DFT results

Mn3W2Cl12 (P31m) was studied in r2SCAN+U+rVV10, where its computed bandgap equals 2.85 eV.
Within DFT (r2SCAN), Rh$_{3}$Si$_{2}$Tm (Imma) (remark: 4f levels left out) is found to have a computed bandgap of 0.00 eV.
Al$_{3}$Fe$_{2}$O$_{12}$Y$_{3}$ garnet was studied in r2SCAN+U, where its computed bandgap equals 3.14 eV.
AsMn$_{2}$O$_{5}$ (C2/c) was studied in DFT (r2SCAN), where its computed bandgap equals 0.71 eV.
Y6WO12 (R-3) was studied in DFT (r2SCAN), where its computed bandgap equals 3.49 eV.
Within DFT (r2SCAN), O$_{4}$Ra$_{2}$Si (P3m1) is found to have a computed bandgap of 1.83 eV.
scheelite calcium chromate(VI) was studied in hybrid DFT (HSE06), where its computed bandgap equals 3.58 eV.
Within optB86b-vdW, CdF$_{4}$Hg (Pmc2$_{1}$) is found to have a computed bandgap of 1.50 eV.
Within hybrid DFT (HSE06), AlF$_{4}$H$_{3}$O (P2$_{1}$) is found to have a computed bandgap of 9.49 eV.
BaGe2 (P4332) was studied in DFT-PBE, where its computed bandgap equals 0.13 eV. Experiment gives BaGe2 (orthorhombic, Pnma) a band gap of 1.0 eV.
BLuN$_{2}$ (I$\bar{4}$2d) was studied in DFT (r2SCAN), where its computed bandgap equals 2.12 eV.
Cs$_{3}$HoO$_{3}$ (C2/m) (permittivity: PBEsol) was studied in an optimally tuned hybrid with PBEsol's permittivity (remark: 4f levels left out), where its computed bandgap equals 4.49 eV.
dicobalt germanide (Pnma) was studied in DFT-PBE, where its computed bandgap equals 0.00 eV. In the lab, Co2Ge (hexagonal, P63/mmc) shows a band gap of 0 eV (metallic, no gap).
Br$_{4}$CoK$_{2}$ (P2$_{1}$/m) was studied in r2SCAN+U, where its computed bandgap equals 3.36 eV.
Within hybrid DFT (HSE06), bismuth sesquioxide (P$\bar{3}$m1) is found to have a computed bandgap of 1.97 eV. As measured, Bi2O3 (β) has a band gap of 2.75 eV (powder, particles about 150 nm).
Within DFT (r2SCAN), Al$_{6}$Cr (P312) is found to have a computed bandgap of 0.00 eV.